Computed values

gas-phase dissociative electron attachment e⁻ + ZnMe(CH2SiMe3) → Zn(CH2SiMe3)⁻ + CH3 / r2SCAN-D4//ωB97X-D3(BJ) (remark: not checked against measurements) / reaction threshold energy from thermochemistry at 0 K 1.92 eV
the gas-phase dissociative electron attachment e⁻ + GeBr2I2 → GeBr2I + I⁻ / CCSD(T)//ωB97X-D3(BJ) (remark: not checked against measurements) / reaction threshold energy from thermochemistry at 0 K -0.59 eV
ruthenium [Fm-3m, no. 225], In_Ru at the (111) CTB / r2SCAN / indium Bader net charge at the nearest site to the fault plane 0.57 e / d_NN(In), site closest to fault plane 2.721 Å / QTAIM charge of In at a site remote from the fault 0.55 e / nearest-neighbor distance of In far from the fault 2.767 Å / relaxation volume far from the fault 6.5 Å³
4H-silicon carbide, pair made of a fluorine atom occupying a carbon lattice site and a silicon vacancy defect, lowest-energy configuration for each charge state / HSE06 (remark: its two charges lie on unlike sites or axes; not checked against measurements) / defect level E(+1/0) − E_v, hydrostatic strain with ΔV/V₀ = -1.5% 1.747 eV / defect level E(+1/0) − E_v, hydrostatic strain with ΔV/V₀ = +1.5% 1.727 eV / thermodynamic transition level ε(+1/0) relative to the valence band maximum under -2% biaxial strain in the (001) plane 1.625 eV / CTL (+1/0) from the valence band edge at -1% strain, [100] uniaxial loading, most favourable orientation 1.667 eV / CTL (+1/0) from the valence band edge at +1% strain, [100] uniaxial loading, most favourable orientation 1.699 eV
an extra La atom in amorphous SiOₓ with x = 1.5, charge 0, mean over cells' lowest sites / PBEsol on r2SCAN geometries (remark: not checked against measurements; the glass is a bond-switching model) / solution energy with bulk lanthanum as the reference state 0.08 eV / solution energy referenced to the isolated La atom -4.67 eV
SiFI* → SiF* + I* step on the Si-terminated IrSi(011) slab (axes b < a < c) / rev-vdW-DF2 (remark: the saddle has no imaginary mode on a rigid slab) / Si-I separation at the saddle point for the dissociating bond 2.85 Å / total net Bader charge of the adsorbed species in the TS geometry 0.35 e / zero-point energy correction to the forward activation energy -0.02 eV
the gas-phase dissociation HfCl3(NEt2)⁻ → HfCl3 + NEt2⁻ / ωB97M-V//ωB97X-D3(BJ) (remark: not checked against measurements) / dissociation energy at 0 K 4.20 eV
3-layer stack of MoSi2N4 in AbBcBbA CaAbAaC AcCbCcA stacking, anion positions in capital letters, lowest atomic plane first / r2SCAN+rVV10 (remark: not checked against measurements) / binding energy per pair of adjacent layers 28.05 meV/Å² / potential step ΔV (upper minus lower vacuum) -130.1 mV / out-of-plane dipole moment per unit area P_2D (positive upward) -1.152 pC/m
amorphous In-Ga-Zn-O (In:Ga:Zn = 1:2:1), In atom (bonded to 5 O; 3.94 Å from the defect) at an O vacancy (charge 0; the missing O was bonded to 1 In, 2 Ga and 1 Zn; nearest metals Ga at 1.6 Å, In at 1.7 Å, Ga at 2.5 Å, Zn at 2.6 Å and In at 3.8 Å) / r2SCAN (remark: not checked against measurements; a learned potential made the glass; with the core hole its sign may differ) / initial-state In 1s core-level binding energy shift relative to the In average in the defect-free film 0.04 eV / initial-state In 1s core-level shift (CLS) from the same atom's binding energy in the pristine structure 0.10 eV
bare W(110), reaction C4H9* + NH3 → C4H10 + NH2* at a full inhibitor layer of butanethiol (bound by BuSH → C4H9* + S* + ½ H2; 2.7 per nm²), 1.48 nm² cell, gas at 10 Pa / transition-state theory on optB88-vdW//r2SCAN+rVV10 (remark: r2SCAN+rVV10 missed its lab check on layers' densities and losses; includes a rearrangement of the surface) / Arrhenius parameter E_a for the rate constant from the adsorbed state at 250 °C 0.76 eV / log10 k_fwd (k_fwd in s⁻¹, adsorbed reactant) at 250 °C 6.5
amorphous-phase NiSi2, melt-and-quench method / r2SCAN on PBEsol geometries (remark: a learned potential made the glass) / rough Ni-derived fraction of the atom-projected DOS at the Fermi level 67 % / rough Si-derived fraction of the atom-projected DOS at the Fermi level 33 %
gas-phase reaction [Al(SiH3)3]2 → 2 Al(SiH3)3 / PBE0-D3(BJ) (remark: not checked against measurements) / dissociation enthalpy (T = 298 K) 139.9 kJ mol⁻¹ / entropy of reaction, ΔS_rxn (T = 298 K, P = 1 bar) 238 J/(mol K)
gaseous GaCl(NH2)2, name: diamidochlorogallium / PBE0-D3(BJ)//ωB97X-D3(BJ) (remark: not checked against measurements) / adiabatic ionization energy (AIE) 9.16 eV / AEA 0.45 eV / vertical detachment energy of the anion 1.80 eV
the reaction HCl* → Cl* + H* on Si-terminated tetragonal MoSi2(112) precovered with 4.8 Si per nm², 1.24 nm² cell / rev-vdW-DF2 (remark: this method missed its lab check on clean surfaces' barriers) / energy barrier for the surface reaction from the adsorbed initial state 0.12 eV / E_TS − E(gas-phase reactant) -0.23 eV / TS energy shift, covered minus clean surface, gas-referenced -0.17 eV
Al at the Σ9 (114)[1-10] symmetric tilt grain boundary in fcc Rh, most stable site, one solute atom per 1.23 nm² / r2SCAN / shortest Al–Rh interatomic distance involving the solute 2.53 Å / Bader charge of the aluminum solute 2.07 e / Voronoi volume of the Al solute 14.0 Å³
MeCHO adsorbed on amorphous SiO2 with 4.1 OH per nm², coverage 0.69 per nm², intact / RPBE-D3//r2SCAN+rVV10 (remark: the same calculation in r2SCAN+rVV10 missed its lab check; one small patch, and a learned potential made the glass; the surface is metastable, as it has a lower form; at best metastable, as a reacted form is lower in r2SCAN+rVV10) / adsorption energy E_ads (negative = exothermic) -0.93 eV